Relaxed structures from a DFT study of these cases:
- a 2-atom Au cluster on bare rutile TiO2(110)
- a single Au adatom on bare rutile TiO2(110)
- a 3-atom Au cluster on bare rutile TiO2(110)
- a 4-atom Au cluster on bare rutile TiO2(110)
- a 5-atom Au cluster on bare rutile TiO2(110)
- a 6-atom Au cluster on bare rutile TiO2(110)

They can include metastable forms and reference structures, such as a clean host or a free molecule. Learned potentials proposed many of the starting structures, and made any amorphous part.

A slab (Au5H12O78Ti36, net moment 1 μB), relaxed in r2SCAN+rVV10 with the first 54 atoms held:
131
Lattice="10.9719 0 0 3.3121 10.4601 0 0 0 28.6" pbc="T T F"
H 0.693 0.504 2
H 3.074 2.247 2
H 5.455 3.991 2
H 7.836 5.734 2
H 10.216 7.477 2
H 12.597 9.221 2
H 6.2 1.511 2.433
O 2.484 1.582 2.391
O 4.865 3.325 2.391
H 8.581 3.255 2.433
H 10.962 4.998 2.433
O 7.245 5.068 2.391
H 2.371 6.741 2.433
O 9.626 6.812 2.391
H 4.751 8.485 2.433
O 12.007 8.555 2.391
H 7.132 10.228 2.433
O 3.415 10.298 2.391
O 6.676 0.872 3.001
O 9.057 2.615 3.001
O 11.438 4.358 3.001
O 2.846 6.102 3.001
O 5.227 7.845 3.001
O 7.608 9.588 3.001
Ti 0 0 4.27
Ti 5.486 0 4.27
O 9.032 0.152 4.27
O 4.321 1.591 4.27
Ti 2.381 1.743 4.27
Ti 7.867 1.743 4.27
O 11.413 1.895 4.27
O 6.701 3.335 4.27
Ti 4.761 3.487 4.27
Ti 10.247 3.487 4.27
O 2.821 3.639 4.27
O 9.082 5.078 4.27
Ti 1.656 5.23 4.27
Ti 7.142 5.23 4.27
O 5.202 5.382 4.27
O 11.463 6.822 4.27
Ti 4.037 6.973 4.27
Ti 9.523 6.973 4.27
O 7.583 7.125 4.27
O 2.871 8.565 4.27
Ti 6.417 8.717 4.27
Ti 11.903 8.717 4.27
O 9.964 8.869 4.27
O 5.252 10.308 4.27
O 6.676 0.872 5.538
O 9.057 2.615 5.538
O 11.438 4.358 5.538
O 2.846 6.102 5.538
O 5.227 7.845 5.538
O 7.608 9.588 5.538
O 2.401 1.73 6.29
O 4.784 3.478 6.303
O 7.161 5.218 6.303
O 9.548 6.963 6.289
O 11.934 8.707 6.274
O 3.335 10.444 6.274
Ti 3.576 2.563 7.436
Ti 8.399 6.096 7.435
Ti 1.159 0.81 7.47
O 2.428 4.183 7.544
Ti 5.978 4.343 7.458
O 4.815 5.923 7.542
O 7.194 7.672 7.543
Ti 10.8 7.872 7.468
O 8.633 0.711 7.57
O 4.742 1.027 7.556
O 11.014 2.447 7.553
O 7.119 2.776 7.554
Ti 11.476 4.338 7.612
O 9.504 4.515 7.556
O 11.893 6.249 7.567
O 3.305 7.987 7.586
O 9.571 9.423 7.551
Ti 7.629 9.557 7.612
Ti 13.118 9.576 7.555
O 5.681 9.734 7.568
Ti 6.698 0.86 7.662
Ti 9.076 2.603 7.661
Ti 2.872 6.088 7.661
Ti 5.246 7.825 7.659
O 2.425 1.761 8.824
O 9.511 6.95 8.823
O 0.044 0.015 8.861
O 4.787 3.489 8.855
O 7.149 5.219 8.855
O 11.894 8.693 8.86
O 6.679 0.901 9.546
O 9.038 2.63 9.546
O 11.458 4.342 9.532
O 2.905 6.054 9.548
O 5.266 7.782 9.547
O 7.631 9.572 9.531
Ti 2.405 1.737 10.6
Ti 4.785 3.481 10.633
Ti 7.161 5.22 10.633
Ti 9.542 6.963 10.598
Ti 11.921 8.705 10.702
Ti 3.338 10.453 10.704
O 9.073 0.116 10.845
O 2.876 8.579 10.836
Ti 5.47 0.003 10.946
O 11.494 1.892 10.862
Ti 10.287 3.53 10.943
Ti 1.679 5.181 10.947
O 11.425 6.803 10.851
Ti 6.494 8.707 10.945
O 9.961 8.804 10.861
O 5.3 10.352 10.852
O 4.341 1.632 10.972
Ti 7.89 1.752 10.963
O 6.702 3.353 11.01
O 2.891 3.611 10.981
O 9.057 5.085 10.972
O 5.245 5.344 11.018
Ti 4.077 6.958 10.959
O 7.608 7.065 10.981
O 6.748 0.772 12.107
O 9.153 2.533 12.107
O 11.46 4.352 12.06
O 2.796 6.169 12.107
O 5.2 7.93 12.107
O 7.631 9.582 12.06
Au 10.501 1.242 13.336
Au 12.428 7.464 13.333
Au 4.372 9.599 13.333
Au 10.885 9.558 13.336
Au 13.114 9.585 14.749

A slab (Au5H12O78Ti36, net moment 0.1 μB), relaxed in r2SCAN+rVV10 with the first 54 atoms held:
131
Lattice="10.9719 0 0 3.3121 10.4601 0 0 0 28.6" pbc="T T F"
H 0.693 0.504 2
H 3.074 2.247 2
H 5.455 3.991 2
H 7.836 5.734 2
H 10.216 7.477 2
H 12.597 9.221 2
H 6.2 1.511 2.433
O 2.484 1.582 2.391
O 4.865 3.325 2.391
H 8.581 3.255 2.433
H 10.962 4.998 2.433
O 7.245 5.068 2.391
H 2.371 6.741 2.433
O 9.626 6.812 2.391
H 4.751 8.485 2.433
O 12.007 8.555 2.391
H 7.132 10.228 2.433
O 3.415 10.298 2.391
O 6.676 0.872 3.001
O 9.057 2.615 3.001
O 11.438 4.358 3.001
O 2.846 6.102 3.001
O 5.227 7.845 3.001
O 7.608 9.588 3.001
Ti 0 0 4.27
Ti 5.486 0 4.27
O 9.032 0.152 4.27
O 4.321 1.591 4.27
Ti 2.381 1.743 4.27
Ti 7.867 1.743 4.27
O 11.413 1.895 4.27
O 6.701 3.335 4.27
Ti 4.761 3.487 4.27
Ti 10.247 3.487 4.27
O 2.821 3.639 4.27
O 9.082 5.078 4.27
Ti 1.656 5.23 4.27
Ti 7.142 5.23 4.27
O 5.202 5.382 4.27
O 11.463 6.822 4.27
Ti 4.037 6.973 4.27
Ti 9.523 6.973 4.27
O 7.583 7.125 4.27
O 2.871 8.565 4.27
Ti 6.417 8.717 4.27
Ti 11.903 8.717 4.27
O 9.964 8.869 4.27
O 5.252 10.308 4.27
O 6.676 0.872 5.538
O 9.057 2.615 5.538
O 11.438 4.358 5.538
O 2.846 6.102 5.538
O 5.227 7.845 5.538
O 7.608 9.588 5.538
O 2.403 1.734 6.306
O 4.781 3.475 6.309
O 7.159 5.216 6.306
O 9.539 6.959 6.3
O 11.924 8.706 6.293
O 3.335 10.451 6.3
Ti 1.198 0.855 7.471
O 11.017 2.439 7.55
Ti 3.581 2.607 7.462
O 2.431 4.18 7.544
Ti 5.973 4.359 7.462
O 4.814 5.925 7.544
Ti 8.363 6.101 7.471
O 7.194 7.673 7.55
Ti 10.732 7.84 7.469
Ti 13.109 9.581 7.47
O 8.641 0.704 7.565
Ti 6.685 0.87 7.615
O 4.738 1.029 7.556
O 7.121 2.775 7.556
O 9.507 4.517 7.561
Ti 2.86 6.093 7.617
O 11.882 6.252 7.576
O 3.298 8 7.577
O 9.566 9.415 7.565
O 5.669 9.741 7.561
Ti 9.069 2.612 7.66
Ti 11.452 4.341 7.66
Ti 5.25 7.834 7.661
Ti 7.616 9.582 7.66
O 0.042 0.015 8.839
O 2.403 1.743 8.848
O 7.148 5.218 8.848
O 9.509 6.947 8.839
O 11.917 8.711 8.777
O 4.776 3.48 8.866
O 6.654 0.913 9.53
O 2.904 6.034 9.529
O 9.065 2.661 9.56
O 11.465 4.287 9.559
O 5.297 7.804 9.559
O 7.572 9.602 9.56
Ti 2.39 1.727 10.634
Ti 4.779 3.475 10.65
Ti 7.166 5.225 10.634
Ti 11.921 8.706 10.586
O 9.051 0.12 10.738
O 11.476 6.832 10.733
Ti 9.555 6.973 10.658
O 2.869 8.564 10.733
O 9.999 8.85 10.738
Ti 3.315 10.438 10.658
Ti 5.511 0.025 10.937
Ti 7.849 1.737 10.938
Ti 1.711 5.212 10.938
Ti 4.051 6.925 10.938
O 4.314 1.616 11.002
O 11.477 1.876 10.966
O 6.691 3.357 11.002
Ti 10.266 3.475 10.987
O 2.865 3.595 11.008
O 9.051 5.077 10.96
O 5.242 5.336 11.008
O 7.593 7.066 10.966
Ti 6.437 8.705 10.987
O 5.274 10.345 10.96
O 6.726 0.816 12.049
O 2.828 6.139 12.048
O 9.136 2.486 12.133
O 11.391 4.468 12.133
O 5.148 7.931 12.133
O 7.719 9.482 12.133
Au 9.737 0.675 13.338
Au 10.791 6.279 13.336
Au 9.264 8.363 13.338
Au 3.603 9.05 13.336
Au 11.92 8.707 13.622

A slab (Au5H12O78Ti36), relaxed in r2SCAN+rVV10 with the first 54 atoms held:
131
Lattice="10.9719 0 0 3.3121 10.4601 0 0 0 28.6" pbc="T T F"
H 0.693 0.504 2
H 3.074 2.247 2
H 5.455 3.991 2
H 7.836 5.734 2
H 10.216 7.477 2
H 12.597 9.221 2
H 6.2 1.511 2.433
O 2.484 1.582 2.391
O 4.865 3.325 2.391
H 8.581 3.255 2.433
H 10.962 4.998 2.433
O 7.245 5.068 2.391
H 2.371 6.741 2.433
O 9.626 6.812 2.391
H 4.751 8.485 2.433
O 12.007 8.555 2.391
H 7.132 10.228 2.433
O 3.415 10.298 2.391
O 6.676 0.872 3.001
O 9.057 2.615 3.001
O 11.438 4.358 3.001
O 2.846 6.102 3.001
O 5.227 7.845 3.001
O 7.608 9.588 3.001
Ti 0 0 4.27
Ti 5.486 0 4.27
O 9.032 0.152 4.27
O 4.321 1.591 4.27
Ti 2.381 1.743 4.27
Ti 7.867 1.743 4.27
O 11.413 1.895 4.27
O 6.701 3.335 4.27
Ti 4.761 3.487 4.27
Ti 10.247 3.487 4.27
O 2.821 3.639 4.27
O 9.082 5.078 4.27
Ti 1.656 5.23 4.27
Ti 7.142 5.23 4.27
O 5.202 5.382 4.27
O 11.463 6.822 4.27
Ti 4.037 6.973 4.27
Ti 9.523 6.973 4.27
O 7.583 7.125 4.27
O 2.871 8.565 4.27
Ti 6.417 8.717 4.27
Ti 11.903 8.717 4.27
O 9.964 8.869 4.27
O 5.252 10.308 4.27
O 6.676 0.872 5.538
O 9.057 2.615 5.538
O 11.438 4.358 5.538
O 2.846 6.102 5.538
O 5.227 7.845 5.538
O 7.608 9.588 5.538
O 2.403 1.73 6.31
O 4.777 3.469 6.304
O 7.168 5.221 6.304
O 9.545 6.957 6.31
O 11.924 8.697 6.305
O 3.341 10.447 6.305
O 8.643 0.692 7.54
Ti 1.225 0.867 7.485
Ti 3.587 2.593 7.489
Ti 5.968 4.338 7.451
O 4.812 5.926 7.548
Ti 8.355 6.082 7.469
O 7.196 7.667 7.546
Ti 10.739 7.829 7.468
O 9.578 9.407 7.535
Ti 13.126 9.576 7.451
Ti 6.698 0.853 7.638
O 4.742 1.025 7.574
O 11.02 2.437 7.555
Ti 9.076 2.598 7.625
O 7.122 2.77 7.566
O 2.431 4.182 7.563
O 9.496 4.511 7.565
Ti 2.865 6.085 7.643
O 11.884 6.259 7.566
O 3.294 8.001 7.569
Ti 7.628 9.567 7.629
O 5.678 9.743 7.579
Ti 11.455 4.345 7.669
Ti 5.246 7.828 7.653
O 4.792 3.502 8.827
O 14.279 10.447 8.832
O 2.389 1.737 8.856
O 7.157 5.235 8.853
O 9.539 6.966 8.86
O 11.914 8.708 8.855
O 6.711 0.817 9.537
O 9.074 2.59 9.541
O 11.429 4.362 9.544
O 2.855 6.093 9.548
O 5.263 7.811 9.548
O 7.676 9.537 9.54
Ti 4.793 3.467 10.616
Ti 7.152 5.22 10.64
Ti 9.543 6.954 10.646
Ti 11.93 8.705 10.641
Ti 3.337 10.441 10.616
Ti 2.406 1.738 10.69
O 4.361 1.621 10.815
O 11.44 1.827 10.912
O 6.721 3.362 10.926
O 2.893 3.61 10.865
O 5.223 10.297 10.856
Ti 8.823 10.408 10.875
O 9.063 0.087 10.974
Ti 7.935 1.746 10.957
Ti 10.249 3.482 10.965
O 9.084 5.102 10.989
Ti 1.698 5.253 10.962
O 5.266 5.337 10.982
O 11.448 6.834 10.995
Ti 4.052 6.949 11.003
O 7.641 7.085 11.006
O 2.853 8.576 10.965
Ti 6.402 8.66 10.975
O 10.001 8.814 11.002
O 6.673 0.87 12.086
O 9.091 2.59 12.069
O 11.51 4.257 12.116
O 2.866 6.064 12.08
O 5.238 7.847 12.084
O 7.546 9.69 12.098
Au 3.222 0.741 13.291
Au 1.665 2.854 13.381
Au 6.199 1.982 13.756
Au 3.836 2.801 14.808
Au 6.111 3.474 15.838

A slab (Au5H12O78Ti36, net moment 0.2 μB), relaxed in r2SCAN+rVV10 with the first 54 atoms held:
131
Lattice="10.9719 0 0 3.3121 10.4601 0 0 0 28.6" pbc="T T F"
H 0.693 0.504 2
H 3.074 2.247 2
H 5.455 3.991 2
H 7.836 5.734 2
H 10.216 7.477 2
H 12.597 9.221 2
H 6.2 1.511 2.433
O 2.484 1.582 2.391
O 4.865 3.325 2.391
H 8.581 3.255 2.433
H 10.962 4.998 2.433
O 7.245 5.068 2.391
H 2.371 6.741 2.433
O 9.626 6.812 2.391
H 4.751 8.485 2.433
O 12.007 8.555 2.391
H 7.132 10.228 2.433
O 3.415 10.298 2.391
O 6.676 0.872 3.001
O 9.057 2.615 3.001
O 11.438 4.358 3.001
O 2.846 6.102 3.001
O 5.227 7.845 3.001
O 7.608 9.588 3.001
Ti 0 0 4.27
Ti 5.486 0 4.27
O 9.032 0.152 4.27
O 4.321 1.591 4.27
Ti 2.381 1.743 4.27
Ti 7.867 1.743 4.27
O 11.413 1.895 4.27
O 6.701 3.335 4.27
Ti 4.761 3.487 4.27
Ti 10.247 3.487 4.27
O 2.821 3.639 4.27
O 9.082 5.078 4.27
Ti 1.656 5.23 4.27
Ti 7.142 5.23 4.27
O 5.202 5.382 4.27
O 11.463 6.822 4.27
Ti 4.037 6.973 4.27
Ti 9.523 6.973 4.27
O 7.583 7.125 4.27
O 2.871 8.565 4.27
Ti 6.417 8.717 4.27
Ti 11.903 8.717 4.27
O 9.964 8.869 4.27
O 5.252 10.308 4.27
O 6.676 0.872 5.538
O 9.057 2.615 5.538
O 11.438 4.358 5.538
O 2.846 6.102 5.538
O 5.227 7.845 5.538
O 7.608 9.588 5.538
O 2.396 1.728 6.304
O 4.785 3.478 6.3
O 7.167 5.223 6.308
O 9.537 6.958 6.309
O 11.92 8.702 6.3
O 3.336 10.451 6.304
Ti 3.596 2.613 7.447
Ti 13.103 9.575 7.447
O 8.642 0.695 7.542
Ti 1.208 0.863 7.468
O 11.025 2.435 7.54
O 2.431 4.181 7.542
Ti 5.988 4.364 7.472
Ti 8.351 6.093 7.508
Ti 10.712 7.823 7.472
Ti 6.689 0.863 7.619
O 4.74 1.03 7.556
Ti 9.075 2.603 7.648
O 7.124 2.772 7.568
Ti 11.453 4.344 7.648
O 9.504 4.512 7.576
O 4.811 5.929 7.555
Ti 2.86 6.093 7.62
O 11.882 6.256 7.569
O 7.19 7.672 7.564
Ti 5.24 7.839 7.65
O 3.29 8.003 7.556
O 9.57 9.414 7.556
Ti 7.618 9.581 7.649
O 5.669 9.749 7.553
O 4.753 3.467 8.824
O 7.145 5.217 8.845
O 9.546 6.976 8.845
O 11.937 8.728 8.824
O 2.39 1.734 8.856
O 3.331 10.458 8.857
O 6.695 0.857 9.53
O 9.115 2.573 9.545
O 11.47 4.297 9.544
O 2.865 6.086 9.53
O 5.232 7.876 9.545
O 7.587 9.601 9.545
Ti 2.397 1.731 10.642
Ti 4.779 3.479 10.607
Ti 11.917 8.706 10.607
Ti 3.33 10.449 10.642
Ti 7.161 5.217 10.679
Ti 9.541 6.96 10.679
O 6.662 3.318 10.847
O 9.082 5.09 10.83
O 11.502 6.862 10.847
O 7.619 7.088 10.843
Ti 5.508 0.031 10.949
Ti 10.277 3.458 10.942
O 5.198 5.319 10.856
Ti 4.012 6.97 10.949
Ti 6.427 8.717 10.947
O 10.036 8.862 10.856
O 9.094 0.121 10.983
O 4.293 1.6 10.976
Ti 7.876 1.689 10.95
O 11.451 1.855 11.018
O 2.844 3.578 10.983
Ti 1.716 5.213 10.95
O 2.883 8.601 10.976
O 5.248 10.325 11.013
O 6.692 0.861 12.061
O 9 2.683 12.105
O 11.401 4.441 12.105
O 2.863 6.091 12.061
O 5.295 7.74 12.105
O 7.699 9.5 12.105
Au 7.689 3.99 13.334
Au 6.133 6.074 13.335
Au 10.553 6.085 13.334
Au 9.037 8.199 13.335
Au 8.34 6.104 14.784

A slab (Au5H12O78Ti36), relaxed in PBEsol with the first 54 atoms held:
131
Lattice="10.9719 0 0 3.3121 10.4601 0 0 0 28.6" pbc="T T F"
H 0.693 0.504 2
H 3.074 2.247 2
H 5.455 3.991 2
H 7.836 5.734 2
H 10.216 7.477 2
H 12.597 9.221 2
H 6.2 1.511 2.433
O 2.484 1.582 2.391
O 4.865 3.325 2.391
H 8.581 3.255 2.433
H 10.962 4.998 2.433
O 7.245 5.068 2.391
H 2.371 6.741 2.433
O 9.626 6.812 2.391
H 4.751 8.485 2.433
O 12.007 8.555 2.391
H 7.132 10.228 2.433
O 3.415 10.298 2.391
O 6.676 0.872 3.001
O 9.057 2.615 3.001
O 11.438 4.358 3.001
O 2.846 6.102 3.001
O 5.227 7.845 3.001
O 7.608 9.588 3.001
Ti 0 0 4.27
Ti 5.486 0 4.27
O 9.032 0.152 4.27
O 4.321 1.591 4.27
Ti 2.381 1.743 4.27
Ti 7.867 1.743 4.27
O 11.413 1.895 4.27
O 6.701 3.335 4.27
Ti 4.761 3.487 4.27
Ti 10.247 3.487 4.27
O 2.821 3.639 4.27
O 9.082 5.078 4.27
Ti 1.656 5.23 4.27
Ti 7.142 5.23 4.27
O 5.202 5.382 4.27
O 11.463 6.822 4.27
Ti 4.037 6.973 4.27
Ti 9.523 6.973 4.27
O 7.583 7.125 4.27
O 2.871 8.565 4.27
Ti 6.417 8.717 4.27
Ti 11.903 8.717 4.27
O 9.964 8.869 4.27
O 5.252 10.308 4.27
O 6.676 0.872 5.538
O 9.057 2.615 5.538
O 11.438 4.358 5.538
O 2.846 6.102 5.538
O 5.227 7.845 5.538
O 7.608 9.588 5.538
O 2.406 1.731 6.31
O 4.784 3.472 6.313
O 7.162 5.214 6.31
O 9.543 6.956 6.303
O 11.927 8.702 6.296
O 3.338 10.447 6.303
Ti 1.197 0.852 7.473
O 11.018 2.436 7.548
Ti 3.583 2.605 7.462
O 2.433 4.179 7.543
Ti 5.976 4.358 7.461
O 4.814 5.922 7.543
Ti 8.368 6.103 7.474
O 7.197 7.673 7.548
Ti 10.735 7.841 7.471
Ti 13.11 9.581 7.472
O 8.644 0.703 7.566
Ti 6.687 0.868 7.612
O 4.741 1.026 7.556
O 7.123 2.771 7.556
O 9.511 4.514 7.561
Ti 2.861 6.092 7.612
O 11.884 6.247 7.578
O 3.302 7.997 7.579
O 9.566 9.412 7.565
O 5.671 9.737 7.561
Ti 9.071 2.612 7.659
Ti 11.454 4.339 7.659
Ti 5.251 7.831 7.66
Ti 7.616 9.581 7.658
O 0.047 0.014 8.841
O 2.406 1.741 8.847
O 7.15 5.215 8.847
O 9.509 6.943 8.841
O 11.92 8.709 8.773
O 4.778 3.478 8.868
O 6.656 0.91 9.529
O 2.906 6.031 9.528
O 9.065 2.666 9.56
O 11.469 4.275 9.56
O 5.307 7.797 9.559
O 7.567 9.603 9.56
Ti 2.393 1.725 10.633
Ti 7.168 5.222 10.633
Ti 11.923 8.704 10.587
O 9.053 0.118 10.722
Ti 4.781 3.473 10.65
O 11.481 6.828 10.717
Ti 9.558 6.97 10.665
O 2.872 8.558 10.717
O 10.002 8.848 10.722
Ti 3.318 10.435 10.665
Ti 5.513 0.025 10.934
Ti 7.848 1.736 10.936
Ti 1.716 5.21 10.934
Ti 4.052 6.92 10.935
O 4.317 1.613 11.009
O 11.483 1.875 10.967
O 6.694 3.353 11.009
Ti 10.268 3.472 10.981
O 2.868 3.592 11.013
O 9.05 5.071 10.961
O 5.244 5.333 11.013
O 7.593 7.061 10.967
Ti 6.439 8.703 10.981
O 5.281 10.345 10.962
O 6.724 0.819 12.044
O 2.836 6.129 12.043
O 9.153 2.464 12.133
O 11.379 4.483 12.132
O 5.138 7.947 12.132
O 7.735 9.46 12.133
Au 9.726 0.662 13.296
Au 10.808 6.284 13.293
Au 9.28 8.37 13.296
Au 3.594 9.037 13.293
Au 11.923 8.704 13.6

A slab (Au5H12O78Ti36), relaxed in rev-vdW-DF2 with the first 54 atoms held:
131
Lattice="10.9719 0 0 3.3121 10.4601 0 0 0 28.6" pbc="T T F"
H 0.693 0.504 2
H 3.074 2.247 2
H 5.455 3.991 2
H 7.836 5.734 2
H 10.216 7.477 2
H 12.597 9.221 2
H 6.2 1.511 2.433
O 2.484 1.582 2.391
O 4.865 3.325 2.391
H 8.581 3.255 2.433
H 10.962 4.998 2.433
O 7.245 5.068 2.391
H 2.371 6.741 2.433
O 9.626 6.812 2.391
H 4.751 8.485 2.433
O 12.007 8.555 2.391
H 7.132 10.228 2.433
O 3.415 10.298 2.391
O 6.676 0.872 3.001
O 9.057 2.615 3.001
O 11.438 4.358 3.001
O 2.846 6.102 3.001
O 5.227 7.845 3.001
O 7.608 9.588 3.001
Ti 0 0 4.27
Ti 5.486 0 4.27
O 9.032 0.152 4.27
O 4.321 1.591 4.27
Ti 2.381 1.743 4.27
Ti 7.867 1.743 4.27
O 11.413 1.895 4.27
O 6.701 3.335 4.27
Ti 4.761 3.487 4.27
Ti 10.247 3.487 4.27
O 2.821 3.639 4.27
O 9.082 5.078 4.27
Ti 1.656 5.23 4.27
Ti 7.142 5.23 4.27
O 5.202 5.382 4.27
O 11.463 6.822 4.27
Ti 4.037 6.973 4.27
Ti 9.523 6.973 4.27
O 7.583 7.125 4.27
O 2.871 8.565 4.27
Ti 6.417 8.717 4.27
Ti 11.903 8.717 4.27
O 9.964 8.869 4.27
O 5.252 10.308 4.27
O 6.676 0.872 5.538
O 9.057 2.615 5.538
O 11.438 4.358 5.538
O 2.846 6.102 5.538
O 5.227 7.845 5.538
O 7.608 9.588 5.538
O 2.404 1.733 6.321
O 4.782 3.475 6.324
O 7.16 5.216 6.321
O 9.541 6.959 6.315
O 11.925 8.705 6.309
O 3.336 10.45 6.315
Ti 1.198 0.856 7.493
Ti 3.586 2.602 7.484
Ti 5.978 4.354 7.483
Ti 8.364 6.104 7.492
Ti 10.737 7.838 7.491
Ti 13.113 9.577 7.492
O 8.642 0.702 7.587
Ti 6.691 0.863 7.644
O 4.739 1.031 7.579
O 11.018 2.438 7.574
O 7.12 2.775 7.579
O 2.432 4.181 7.567
O 9.506 4.518 7.586
O 4.813 5.924 7.567
Ti 2.865 6.087 7.644
O 11.882 6.253 7.601
O 7.195 7.673 7.573
O 3.297 8.001 7.601
O 9.567 9.414 7.587
O 5.669 9.742 7.586
Ti 9.071 2.613 7.697
Ti 11.453 4.341 7.697
Ti 5.249 7.833 7.697
Ti 7.616 9.582 7.696
O 11.917 8.712 8.818
O 0.04 0.013 8.877
O 2.403 1.744 8.883
O 4.776 3.481 8.902
O 7.147 5.218 8.883
O 9.511 6.949 8.877
O 6.657 0.908 9.57
O 9.064 2.656 9.598
O 11.466 4.288 9.598
O 2.903 6.035 9.57
O 5.295 7.804 9.598
O 7.577 9.601 9.598
Ti 11.921 8.706 10.634
Ti 2.391 1.728 10.677
Ti 4.778 3.477 10.694
Ti 7.166 5.225 10.676
Ti 9.553 6.973 10.702
Ti 3.316 10.44 10.702
O 9.052 0.122 10.805
O 11.478 6.829 10.799
O 2.872 8.562 10.799
O 9.998 8.849 10.805
Ti 5.509 0.027 10.993
Ti 7.847 1.739 10.994
O 11.475 1.876 11.017
Ti 10.266 3.476 11.046
O 9.054 5.075 11.01
Ti 1.712 5.214 10.994
Ti 4.049 6.925 10.994
O 7.595 7.069 11.017
Ti 6.436 8.706 11.046
O 5.276 10.343 11.01
O 4.315 1.614 11.056
O 6.694 3.356 11.056
O 2.864 3.595 11.062
O 5.243 5.337 11.062
O 6.722 0.822 12.113
O 2.834 6.131 12.113
O 9.136 2.491 12.198
O 11.391 4.463 12.198
O 5.154 7.929 12.198
O 7.714 9.484 12.198
Au 9.747 0.693 13.443
Au 10.781 6.26 13.44
Au 9.244 8.36 13.443
Au 3.625 9.054 13.441
Au 11.92 8.707 13.733

A slab (Au5H12O78Ti36), relaxed in PBEsol with the first 54 atoms held:
131
Lattice="10.9719 0 0 3.3121 10.4601 0 0 0 28.6" pbc="T T F"
H 0.693 0.504 2
H 3.074 2.247 2
H 5.455 3.991 2
H 7.836 5.734 2
H 10.216 7.477 2
H 12.597 9.221 2
H 6.2 1.511 2.433
O 2.484 1.582 2.391
O 4.865 3.325 2.391
H 8.581 3.255 2.433
H 10.962 4.998 2.433
O 7.245 5.068 2.391
H 2.371 6.741 2.433
O 9.626 6.812 2.391
H 4.751 8.485 2.433
O 12.007 8.555 2.391
H 7.132 10.228 2.433
O 3.415 10.298 2.391
O 6.676 0.872 3.001
O 9.057 2.615 3.001
O 11.438 4.358 3.001
O 2.846 6.102 3.001
O 5.227 7.845 3.001
O 7.608 9.588 3.001
Ti 0 0 4.27
Ti 5.486 0 4.27
O 9.032 0.152 4.27
O 4.321 1.591 4.27
Ti 2.381 1.743 4.27
Ti 7.867 1.743 4.27
O 11.413 1.895 4.27
O 6.701 3.335 4.27
Ti 4.761 3.487 4.27
Ti 10.247 3.487 4.27
O 2.821 3.639 4.27
O 9.082 5.078 4.27
Ti 1.656 5.23 4.27
Ti 7.142 5.23 4.27
O 5.202 5.382 4.27
O 11.463 6.822 4.27
Ti 4.037 6.973 4.27
Ti 9.523 6.973 4.27
O 7.583 7.125 4.27
O 2.871 8.565 4.27
Ti 6.417 8.717 4.27
Ti 11.903 8.717 4.27
O 9.964 8.869 4.27
O 5.252 10.308 4.27
O 6.676 0.872 5.538
O 9.057 2.615 5.538
O 11.438 4.358 5.538
O 2.846 6.102 5.538
O 5.227 7.845 5.538
O 7.608 9.588 5.538
O 2.399 1.736 6.314
O 4.772 3.473 6.306
O 7.168 5.226 6.307
O 9.543 6.961 6.315
O 11.921 8.702 6.309
O 3.338 10.453 6.308
Ti 5.956 4.356 7.446
O 8.638 0.696 7.543
Ti 1.214 0.884 7.488
Ti 3.578 2.602 7.491
O 4.81 5.93 7.546
Ti 8.348 6.095 7.472
O 7.194 7.67 7.546
Ti 10.728 7.846 7.47
O 9.578 9.412 7.534
Ti 13.119 9.589 7.451
Ti 6.692 0.867 7.63
O 4.739 1.032 7.57
O 11.017 2.441 7.559
Ti 9.067 2.611 7.634
O 7.119 2.774 7.563
O 2.427 4.186 7.566
O 9.492 4.516 7.564
Ti 2.854 6.095 7.636
O 11.881 6.264 7.563
Ti 5.238 7.84 7.648
O 3.29 8.006 7.565
Ti 7.618 9.576 7.623
O 5.675 9.749 7.575
Ti 11.448 4.358 7.67
O 4.795 3.507 8.821
O 14.275 10.451 8.832
O 2.385 1.74 8.857
O 7.156 5.236 8.853
O 9.538 6.969 8.861
O 11.913 8.711 8.857
O 6.707 0.822 9.539
O 9.07 2.594 9.547
O 11.421 4.369 9.544
O 2.851 6.096 9.542
O 5.26 7.818 9.541
O 7.678 9.537 9.531
Ti 4.793 3.466 10.608
Ti 7.15 5.226 10.64
Ti 9.542 6.955 10.649
Ti 11.929 8.709 10.642
Ti 3.332 10.445 10.616
Ti 2.401 1.743 10.697
O 4.36 1.627 10.796
Ti 8.831 10.409 10.85
O 11.437 1.829 10.916
O 6.718 3.371 10.946
O 2.898 3.618 10.854
O 5.216 10.3 10.854
O 9.055 0.09 10.984
Ti 7.93 1.755 10.974
Ti 10.252 3.485 10.97
O 9.086 5.107 11.001
Ti 1.701 5.26 10.957
O 5.266 5.346 10.976
O 11.445 6.837 11.006
Ti 4.053 6.952 10.99
O 7.641 7.09 11.009
O 2.85 8.581 10.967
Ti 6.397 8.662 10.97
O 9.998 8.817 11.006
O 6.656 0.879 12.091
O 9.09 2.597 12.072
O 11.537 4.235 12.118
O 2.867 6.073 12.07
O 5.235 7.848 12.073
O 7.535 9.705 12.082
Au 3.287 0.761 13.255
Au 1.747 2.908 13.377
Au 6.111 1.765 13.853
Au 3.789 2.666 14.961
Au 6.068 2.941 16.132
